Simulation summary

crystal & theory & remark & r_max(Si–I), adsorbate-internal bonds [angstrom] \\
\hline
cyclic C(CH3)(SiI3)CHCHCHCH adsorbed on the Si-terminated HfSi(210) surface (lattice parameters b < c < a) & rev-vdW-DF2 & an adsorbate has partly split; some starts fell apart, so it may be short-lived & 3.02 \\